Simulation summary

Within DFT (r2SCAN), a Zn atom (bonded to 5 O; to 4 O without the defect; 3.47 Å from the defect) at interstitial H (charge -1; as H on metal; nearest metals Ga at 1.7 Å, Zn at 1.8 Å, Ga at 2.9 Å, Zn at 2.9 Å and Ga at 3.2 Å) in amorphous InGaZnO4 (remark: not checked against measurements; a learned potential made the glass; usually not the lowest form at this charge; without the cell's charged background, about 0.2 eV higher per unit of positive charge; with the core hole its sign may differ) is found to have an initial-state zinc 1s core-electron binding energy minus its mean value in the film without defects of 0.06 eV and an initial-state Zn 1s core-level shift (CLS) from the same atom's binding energy in the pristine structure of -0.39 eV.